Task: estimate the PBEsol result for Rb3VSe4 (space group I-43m).
Answer: electron effective mass m* 1.04 m0

Q: What does r²SCAN give for Zn7Se5Te2 (space group R3m)?
A: The electron effective mass m* is 0.12 m0.